Computed values

- half-Heusler GaLiSn: HSE06 calculated E_gap 0.08 eV
- O6Pt3Zn (No. 65): HSE06 calculated E_gap 1.23 eV
- CaNa2Sb2 (No. 127): HSE06 calculated E_gap 0.20 eV
- CdKP (No. 194): HSEsol calculated E_gap 1.03 eV
- BiCl6Cs (No. 166): HSE06 calculated E_gap 1.26 eV
- MgSe (No. 136): HSE06 calculated E_gap 3.64 eV [measured: MgSe (zinc blende, F-43m): band gap 4.05 eV (300 K)]
- GeLu2O (No. 129): HSE06 calculated E_gap 0.00 eV
- F4KLa (No. 62): r2SCAN0 calculated E_gap 10.65 eV